Simulation summary

Compound, Symmetry, Case, Method, Remark, Mean Fermi velocity [10⁵ m/s]
TiRh3, Pm-3m, -, SCAN, -, 4.239
IrS2, R-3m, -, LDA, -, 2.974
TaGe, P63/mmc, -, r2SCAN, doubtful, 3.855
NiPtFeMn, Pmmm, -, AM05, doubtful, 2.677
RuNb, P4/nmm, -, PBEsol, doubtful, 2.659
BiSnAg, I4mm, -, rev-vdW-DF2, doubtful, 8.582
CuSc3, Pm-3m, -, optB88-vdW, -, 1.373
hcp Mg, -, -, PBEsol, -, 10.38
MgIrSrBa, R3m, "under biaxial strain of +2.4% in the (0001) plane, other dimensions fixed", OFR2, doubtful, 3.557
InW3, P4/mmm, -, HSE06, doubtful, 4.876
MgFeHf2, P4/mmm, -, PBEsol, doubtful, 2.706
InCuSb, F-43m, -, OFR2, doubtful, 9.757